First-principles data

We ran PBEsol on HSE06 geometries on Ir on Zr's site in monoclinic ZrO2 (P21/c) (charge +3, spin 2, about C1 symmetry) (remark: not a gapped ground state in this method) and found that its net spin on all the Ir atoms is 1.43 electrons, its net spin on all the O atoms is 2.54 electrons and its net spin on all the Zr atoms is 0.03 electrons.
When S on the O site in β-Ga2O3 (C2/m) (3-coordinated O site (2 octahedral Ga neighbours), q = +2, off-center S, phonon–free-carrier scattering excluded, N_defect = 1×10²⁰ cm⁻³, averaged over directions) is calculated with PBEsol (partly with r²SCAN force constants) + T-matrix and Boltzmann transport (remark: the same calculation in r2SCAN missed its lab check on dopants that give free carriers; the defect's scattering is probably a little low; probably a little high, from the phonon mesh), the reduction of the lattice thermal conductivity at 300 K is 21 % and the added thermal resistivity at 300 K is 16 m K/kW.
We ran r²SCAN+rVV10//rev-vdW-DF2 on the step in which adsorbed AlH(CH3)2 and adsorbed Ti(CH3)Cl3 react to give adsorbed AlH(CH3)2Cl and adsorbed Ti(CH3)Cl2 on Al-terminated Al3Ti(110) (remark: the same calculation in rev-vdW-DF2 missed its lab check; may include the slab's own magnetism) and found that its activation barrier from the separately adsorbed reactants is 0.50 eV.
We ran r²SCAN on a dangling bond on an In atom bonded to two P and one O, close to the interface of In-terminated InP(001) with Al2O3 (0.5 Å into the InP from interface 1, the upper cation-terminated (001) face of InP against Al2O3, total charge 0, reaction: In• + H2 → In-H + H) (remark: one path at one site in one model; not checked against measurements) and found that its reaction energy from separated reactants to separated products is 1.87 eV.
We ran harmonic transition-state theory on r²SCAN+rVV10//rev-vdW-DF2 on Al(CH3)2Cl* → Al(CH3)2* + Cl* on Al/Sc-terminated Al3Sc(111) with 3.0 Cp/nm² preadsorbed (periodic surface cell of 2.03 square nanometres) (remark: the same calculation in rev-vdW-DF2 missed its lab check on clean surfaces' barriers; the saddle has no imaginary mode on a rigid slab; the surface itself rearranges; may include a further rebuilding of the surface; may be too fast, as any rise to the separated fragments isn't counted) and found that its log10 of the reaction probability per collision from the gas (300 °C, if the layer doesn't block it) is -1.2.
When the aqueous cleavage of the Si-N bond of Si(NH2)2(OH)-NHSiH3 (a cluster model of silicon nitride) by H3PO4 (6 further explicit waters, etchant at 1 mol/L, associative path) is calculated with ωB97M-V/SMD//B3LYP-D4 (remark: this method missed its lab check), the Gibbs energy of the third intermediate relative to the separated reactants (adduct, 25 °C) is -40.8 kJ/mol, the Gibbs energy of the fourth transition state relative to the separated reactants (H transfer, 25 °C) is -36.3 kJ/mol, the Gibbs energy of the fourth intermediate relative to the separated reactants (adduct, 25 °C) is -40.0 kJ/mol, the Gibbs energy of the fifth transition state relative to the separated reactants (2 H transfers, 25 °C) is -28.7 kJ/mol, the Gibbs energy of the fifth intermediate relative to the separated reactants (adduct, 25 °C) is -73.5 kJ/mol and the Gibbs energy of the sixth transition state relative to the separated reactants (Si-N breaks, 25 °C) is -51.8 kJ/mol.
We ran TASK on r²SCAN geometries on titanium-doped Zn2SnO4 (P4122) with Ti substituting on 3.12% of Zn sites (7.7×10²⁰ cm⁻³) (ordered array of neutral impurities, 6 nearest-neighbor O, pure host's r2SCAN lattice, spin-orbit coupling neglected) (remark: the same calculation in HSE06 missed its lab check) and found that its rise of the absorption edge (undoped host with as many electrons in rigid bands) is 0.881 eV, its optical effective mass (undoped host with as many electrons in rigid bands) is 0.416 m_e and its unscreened plasma energy (undoped host with as many electrons in rigid bands) is 1.60 eV.
When the etch step (*Ge)3Ge(OH) + H2O(g) → (*Ge)2Ge(OH)2 + *GeH (H2O breaking the Ge-Ge back bond) on Ge(111) with a monolayer of H (one on each outermost Ge atom) (lateral cell size: 1.25 nm²) is calculated with r²SCAN+rVV10 (remark: this method missed its lab check on barriers), the activation barrier (from the adsorbed state) is 2.07 eV, the transition-state energy (relative to the separated reactants) is 1.67 eV and the reverse barrier is 1.07 eV.
When P trapped at a vacancy in Al (Fm-3m) (P next to 12 Al) is calculated with r²SCAN+rVV10 on rescaled r²SCAN geometries (remark: not checked against measurements), the binding energy of interstitial P to the vacancy (positive if they attract, without zero-point energy) is 2.81 eV and the binding energy of interstitial P to the vacancy (positive if they attract, with zero-point energy from r2SCAN) is 2.85 eV.
When cleavage fracture on a (111) plane decorated with Re_Ir substitutional defects in cubic Ir (Fm-3m) (3.91 Re atoms/nm² (1 per 4 primitive in-plane cells), charge-neutral supercell, cleavage plane between atomic layers 2.22 Å apart, Re in the crystal prior to cleavage) is calculated with r²SCAN, the Bader charge of Re is 0.79 e, the shortest Re-Ir distance is 2.702 Å and the expansion normal to the sheet is 0.04 Å.
When perovskite BaTiO3 with 1 Ba replaced by Nd and 1 Ti by Al in a supercell of 8 formula units (single SQS cell, stress σ = 0, SG R3m, pseudocubic setting with a ≤ b ≤ c) is calculated with GGA-PBEsol (remark: the same calculation in r2SCAN+rVV10 missed its lab check; the cell is polar, so this may be a frozen ferroelectric's response), the soft-mode frequency along a is 63 cm-1, the soft-mode frequency along b is 63 cm-1, the soft-mode frequency along c is 63 cm-1, the soft-mode share of the ionic permittivity along a is 0.28, the soft-mode share of the ionic permittivity along b is 0.28 and the soft-mode share of the ionic permittivity along c is 0.28.
When Y diffusing by the vacancy mechanism in hexagonal Pd2Si (P-62m) (substitutional on the Pd site, paired with V_Pd) is calculated with r²SCAN (remark: this method missed its lab check), the activation energy of diffusion at a fixed vacancy concentration is 0.89 eV.
We ran RPBE//r²SCAN+rVV10 on the etch step CH2F2(g) → CH2F (on 1 O) + F (on 1 W) (CH2F2 breaking its C-F bond) on adsorbate-free m-WO3(001) (in-plane supercell area: 1.08 nm2) (remark: not checked against measurements) and found that its activation barrier (from the adsorbed state) is 1.62 eV, its transition-state energy (relative to the separated reactants) is 1.76 eV, its reverse barrier is 1.33 eV and its overall barrier (largest rise from any state to a later one) is 1.76 eV.
We ran ωB97M-V/C-PCM//B3LYP-D4 with no outer waters on the aqueous equilibrium [Pb(SO4)(H2O)3] + SO4²⁻ ⇌ [Pb(SO4)2(H2O)3]²⁻ (ligand, in any protonation state: sulfate) (remark: the same calculation in ωB97M-V/SMD missed its lab check) and found that its log10 of the binding constant at 25 °C is 12.1.
When a free-standing 1.08 nm thick (0001) film of Os (P63/mmc) (5 atomic layers, with 7.7 F atoms/nm² adsorbed in an ordered layer on the top face, 300 K, current along [11-20]) is calculated with r²SCAN (remark: not checked against measurements), the ballistic conductance per width is 15.2 G₀/nm, the ballistic conductance per cross-sectional area is 1.09 ×10¹⁵ S/m², the ratio to the bulk's ballistic conductance per area is 0.927, the ratio to the bulk's conductivity (at the same constant relaxation time) is 0.670 and the ratio to the clean film's ballistic conductance (along the same crystal direction) is 0.693.
We ran r²SCAN+rVV10 on a two-layer MoSSe stack with atomic planes S, Mo, Se, Se, Mo, S from bottom to top, under interlayer sliding from AbA BcB into AbA CaC stacking (under -4% biaxial strain, stacking listed bottom to top, anions in uppercase) (remark: not checked against measurements) and found that its sliding barrier per area is 1.294 meV/Å², its peak interlayer shear stress is 363 MPa, its 2D elastic constant C11 of one layer is 176.9 N/m and its 2D elastic constant C12 of one layer is 38.7 N/m.